bare (100)-oriented Si surface reconstructed into a p(2×2) pattern of tilted dimers, GeH4 adsorbed, 1.18 nm² cell by transition-state theory on HSE06-D3(BJ)//r²SCAN+rVV10 (remark: not checked against measurements) -> Arrhenius activation energy E$_a$,des for desorption of the intact molecule, T = 250 °C 0.52 eV, log10 of the rate constant for non-dissociative desorption in s⁻¹ at 150 °C 8.6, log10 of the rate constant for non-dissociative desorption in s⁻¹ at 250 °C 9.8, log10 of the rate constant for non-dissociative desorption in s⁻¹ at 350 °C 10.6, log10 of the rate constant for non-dissociative desorption in s⁻¹ at 450 °C 11.2
ferroelectric orthorhombic hafnium dioxide, point defect $\mathrm{H_{i}}$, net spin 0 μB at charge +1 and 1 μB at charge 0 by DD-r²SCAN (remark: one charge is never the lowest (negative U)) -> (+/0) thermodynamic transition level above the valence band edge 5.93 eV, (+/0) thermodynamic transition level below the conduction band edge 0.95 eV
isolated neutral Ca–Se atom pair, lowest electronic state found, relative to the separate atoms by scalar-relativistic ωB97M-V (remark: not checked against measurements) -> two-body interaction energy at 0.25 Å separation 7495.9 eV, two-body interaction energy at 0.3 Å separation 4874.5 eV, two-body interaction energy at 0.35 Å separation 3357.4 eV, two-body interaction energy at 0.4 Å separation 2414.8 eV, two-body interaction energy at 0.45 Å separation 1730.1 eV, two-body interaction energy at 0.5 Å separation 1242.6 eV
the gas-phase dissociative electron attachment e⁻ + SiH3(iBu) → SiH3 + iBu⁻ by CCSD(T)//ωB97X-D3(BJ) (remark: not checked against measurements) -> thermochemical threshold at 0 K 3.51 eV
host O atom near the interface of a-SiO$_2$ on a-InGaZnO$_4$, 2.2 Å into the amorphous InGaZnO4 from interface 1, total charge +1, reaction: O-H → H on another O, sought towards the channel's middle by HSE06 (remark: one path at one site in one model; not checked against measurements) -> forward barrier height 0.52 eV
gas-phase reaction [AgMe]2 → 2 AgMe by CCSD(T)//PBE0-D3(BJ) (remark: not checked against measurements) -> Δ$_{diss}$H(298 K) 77.5 kJ mol⁻¹
bare Ru(0001) vs. a-SiO$_2$ (4.1 OH/nm²), initial uptake of tricarbonyl(trimethylenemethane)ruthenium after the inhibitor trimethoxy(propyl)silane (100 Pa; a full layer wherever it stays), precursor at 10 Pa by transition-state theory on rev-vdW-DF2//r²SCAN+rVV10 (no better than guessing on published processes) (remark: this method missed its lab check on sticking probabilities; first steps on ideal surfaces, not a film's selectivity; one patch of a glass that a learned potential made; the reference surface relaxed to a lower form; the slab has a lower form; this approach missed its lab check on selectivity; uptake on Ru(0001) may be too high) -> log10 of the relative uptake rate on Ru(0001) versus SiO$_2$ at 150 °C -1.1
Ru(0001)-p(2×2)-O (θ = 1/4, hcp sites), C atom (bonded to 3 H and C; one of 2 alike) of intact adsorbed Ru(EtCp)2, coverage 0.99 per nm² by r²SCAN ΔSCF on r²SCAN+rVV10 geometries (remark: its lab check passed, but had no case like this; the hole is probably overscreened in this small cell) -> C 1s BE (vs. E$_F$, one-point calibration to experiment) 284.86 eV
amorphous InGaZnO4 of low density (4.75 g/cm³), O atom (bonded to 1 In, 1 Ga and 1 Zn; 3.18 Å from the defect) at an O vacancy holding two H (charge 0; as two H on metals; the missing O was bonded to 2 In and 1 Ga; nearest metals Ga at 1.9 Å, In at 2.3 Å, In at 2.3 Å, In at 3.5 Å and Zn at 4.0 Å) by r2SCAN (remark: such values missed their lab check; a learned potential made the glass; the sign means little, as η is near 1) -> nuclear quadrupole coupling constant C_Q of ¹⁷O -4.13 MHz, electric field gradient asymmetry parameter 0.92
Al (Fm-3m), Cu on Al's site at the top of the slip by 1/6[11-2] on (111) by PBEsol on r²SCAN geometries (remark: not checked against measurements) -> segregation energy at the site closest to the fault plane (negative = bound) 0.009 eV, E$_{seg}$ at the most stable site near the fault, negative for binding -0.018 eV
zirconium mononitride (Fm-3m), vacancy-mediated Al diffusion, on N's site, paired with a vacancy of N by PBEsol on r²SCAN geometries (remark: not checked against measurements) -> solute–vacancy binding energy (positive = attractive) 0.24 eV
vacant O site near the boundary between non-crystalline Al$_2$O$_3$ and non-crystalline In$_3$GaZn$_2$O$_8$, 4.2 Å into the amorphous In3GaZn2O8 from interface 2, at a site bonded to 3 In by HSE06 (remark: one site in one model; a metastable level; the glass itself may hold the carrier; this method missed its lab check) -> defect level (+1/0) above E$_V$ of a-In$_3$GaZn$_2$O$_8$ 1.97 eV, E$_{CBM}$(a-In$_3$GaZn$_2$O$_8$) − ε(+1/0) 0.29 eV, defect level (+1/0) above E$_V$ of a-Al$_2$O$_3$ 2.45 eV, E$_{CBM}$(a-Al$_2$O$_3$) − ε(+1/0) 2.99 eV
Rh1 Si1 Y1 (Pnma), r2SCAN structure, axes b < a < c by PBEsol -> Fermi velocity averaged over the Fermi surface 3.69 ×10⁵ m/s
4H-silicon carbide (P6$_3$mc), point defect $\mathrm{Sb_{C}}$, 4H polytype, hexagonal (h) C site, neutral, 1 unpaired electron, averaged over directions by HSE06 (partly with r²SCAN force constants) + T-matrix and Boltzmann transport (remark: the same calculation in r2SCAN missed its lab check; leaves out scattering by the defect's spin or reorientation; from a small supercell, whose images affect the defect strongly) -> κ$_{ph}$ (T = 300 K, n$_{def}$ = 1 × 10¹⁷ cm⁻³) 464 W/mK, lattice component of the thermal conductivity at 300 K with 1 × 10¹⁸ defects per cm³ 423 W/mK, lattice thermal conductivity κ$_l$ (300 K, 1e19 defects/cm³) 316 W/mK, lattice heat conductivity for 1 × 10²⁰ defects per cubic centimetre at 300 K 150 W/mK
Mo(110)-(2×1)-O (θ = 1/2, 3-fold hollow sites), C atom (bonded to H, C and N; one of 2 alike) of intact adsorbed imidazole, coverage 0.89 per nm² by r²SCAN ΔSCF on r²SCAN+rVV10 geometries (remark: its lab check passed, but had no case like this; at best metastable, as a reacted form is lower) -> C 1s BE (vs. E$_F$, one-point calibration to experiment) 285.61 eV
hafnon (hafnium orthosilicate), $\mathrm{Si_{Hf}}$-$\mathrm{H_{i}}$, charge -1, C1 symmetry, local vibrational mode: the 3rd highest of 4, mostly of atoms other than the defect's H and Si, in a phonon gap by r2SCAN (remark: its lab check passed, but had no case like this) -> harmonic vibrational frequency 831 cm-1, harmonic LVM frequency ω with ³⁰Si instead of ²⁸Si as the defect Si atom 831 cm-1, harmonic LVM frequency with one ¹⁶O located 1.72 Å from the defect Si replaced by ¹⁸O 803 cm-1
self-trapped-hole peroxide state (q = +2) in a-In-Ga-Zn-O with In:Ga:Zn = 1:4:1, on atoms within a few Å of an O site at the top of the valence band, originally bonded to Ga at 1.82 Å, Zn at 2.00 Å, In at 2.12 Å by HSE06 (relaxed in HSE06) (remark: a learned potential made the glass; not checked against measurements, and a related check on crystals missed; one site in one model) -> effective U of the defect -0.03 eV
H-passivated Ge(001)-(2×1), reaction SiCl2(g) + H* → SiHCl2* (insertion in a surface bond) at a surface Sn atom next to Ge, 2.56 nm² cell by RPBE//r²SCAN+rVV10 (remark: not checked against measurements) -> activation barrier relative to the adsorbed state 0.35 eV, E$_{TS}$ relative to separated reactants 0.37 eV, reverse reaction barrier 1.72 eV
α-quartz silicon dioxide, point defect $\mathrm{Li_{i}}$, net spin 1 μB at charge 0 and 0 μB at charge -1 by DD-r²SCAN (remark: one charge is never the lowest (negative U); such values missed their lab check) -> vertical electron photoionization energy of the defect in charge state -1 4.89 eV, vertical emission energy for radiative capture of a hole by the defect in charge state -1 5.69 eV
the aqueous cleavage of the Si-H bond of Si(SiH3)2(OH)-H (a cluster model of silicon) by water, 3 further explicit waters, in pure water, associative path by ωB97M-V/SMD//B3LYP-D4 (remark: this method missed its lab check) -> gas-phase electronic energy component of the Gibbs free energy of activation at 25 °C 83.1 kJ mol⁻¹, continuum solvation component of the Gibbs free energy barrier at 25 °C -21.9 kJ mol⁻¹, zero-point component ΔE$_{ZPE}$ of the Gibbs activation energy at 25 °C -6.5 kJ mol⁻¹, thermal enthalpy term in the activation free energy at 25 °C -1.9 kJ mol⁻¹, −TΔ‡S (25 °C) 46.8 kJ mol⁻¹
cluster of 3 Rh atoms on the clean W termination of WC(0001), lowest form found, unreacted with the surface by RPBE (remark: the same calculation in r2SCAN+rVV10 missed its lab check) -> E$_b$/n relative to isolated adatoms (positive = attractive) 0.15 eV, detachment energy of one atom to an isolated adatom 0.41 eV, formation energy per atom with respect to bulk metal -0.49 eV, mean adsorption energy per atom relative to free atoms (positive = exothermic) 5.48 eV
Re-doped 2H-MoSe$_2$ (P63/mmc) with 3.12% of Mo sites substituted (5.0×10²⁰ cm⁻³), bulk layered crystal, periodic array of neutral dopants, at the undoped r2SCAN+rVV10 lattice, site symmetry -6m2 by r²SCAN+rVV10 (remark: not checked against measurements) -> mean bond distance between the rhenium atom and its first neighbours 2.511 Å, displacement of the Re atom from its ideal lattice site 0.00 Å, mean undoped-host bond length at the substitution site 2.530 Å
gas-phase dissociative electron attachment e⁻ + MeCH=NH → CH2CHNH⁻ + H, parent molecule: ethanimine by CCSD(T)//ωB97X-D3(BJ) (remark: not checked against measurements) -> thermochemical threshold at 0 K 2.74 eV
α-aluminium oxide (R-3c), point defect $\mathrm{P_{Al}}$, charge -1, spin 1/2, about C3 symmetry, nucleus: Al with 6 O at 1.87 to 1.98 Å, 3.18 Å from the atom with the most spin by r²SCAN on HSE06 geometries -> ²⁷Al C$_Q$ 2.28 MHz, spin density integrated over the atom's Voronoi cell 0.008 electrons